Computed values

- hexagonal Co₃Ni₂Y (space group #191): r2SCAN+DMFT at 600 K with a fixed double counting change in resistivity ρ on lowering the assumed scattering rate from Γ to Γ/10 49 %